Simulation summary

According to rev-vdW-DF2, the band of the O-H stretch of weakly hydrogen-bonded OH bonded to Si (one mode per cell) at the reacting site after the step O-H* + HfCl4 → O-HfCl3* + HCl on α-quartz SiO2(0001) with 9.7 geminal silanols per nm² (1.4 nm² cell) (remark: the product may have lower forms) has a d_avg of the bonds involved in the stretching mode of 0.976 Å.